Computed values

cubic TiSnO3 in Pm-3m, no. 221, initial space group: Pm-3m by DFT (PBEsol) -> ΔE relative to P4mm 75.43 meV per atom